Computed values

hcp Li (P63/mmc) / GGA-PBEsol / N(E) within ~0.4 eV of E_F 0.471 states/eV per atom
PtInGa (#216) / optB88-vdW / N(E) within ~0.4 eV of E_F 0.441 states/eV per atom
WCu5 (P6322) / GGA-PBE / N(E) within ~0.4 eV of E_F 0.651 states/eV per atom
Nb₂S₃Se (#156), tantalum substituting for niobium (Ta_{Nb}) (next to 6 S), 1 out of 8 / GFN1-xTB (tight binding) (remark: doubtful: the cells may differ in a second way, such as a distortion that only some of them made, so their differences needn't come from the stated change) / N(E) within ~0.4 eV of E_F 0.936 states/eV per atom
PtTe₂ (#164) / GGA-PBE (remark: doubtful) / N(E) within ~0.4 eV of E_F 0.374 states/eV per atom
IrPtNi₂Si₄ (#6), germanium substituting for silicon (Ge_{Si}) (next to 2 Ir, 3 Ni and 1 Pt), x_Ge = 12.5% / GGA-PBE / N(E) within ~0.4 eV of E_F 0.310 states/eV per atom
In₂NP (#156), neutral nitrogen vacancy defect (Vac_{N}), supercell of 36 atoms / r²SCAN / N(E) within ~0.4 eV of E_F 0.150 states/eV per atom
Ta₂AsP (#44), tin substituting for tantalum (Sn_{Ta}) (next to 2 As and 4 P), 1 out of 18 / r²SCAN / N(E) within ~0.4 eV of E_F 0.224 states/eV per atom
ullmannite-type PdSbSe / r²SCAN / N(E) within ~0.4 eV of E_F 0.393 states/eV per atom
TiMo₂TaS₈ (#25) / rev-vdW-DF2 / N(E) within ~0.4 eV of E_F 0.499 states/eV per atom
B1 InN / GGA-PBEsol (remark: doubtful: the average over energy may be far from the value at the Fermi level itself, and can even change the other way) / N(E) within ~0.4 eV of E_F 0.180 states/eV per atom
MoPtNi (#44) / GGA-PBEsol / N(E) within ~0.4 eV of E_F 0.674 states/eV per atom